According to r2SCAN+rVV10 on rescaled r2SCAN geometries, S in an interstitial position in RhAl (Pm-3m) (most favorable position, S surrounded by 2 Al and 4 Rh atoms, with respect to S in gaseous S2) (remark: not checked against measurements; the small cell strains the interstitial, raising its energy) has a solution energy without ZPE correction of 5.06 eV and a zero-point-corrected dissolution energy (zero-point term from r²SCAN) of 5.11 eV.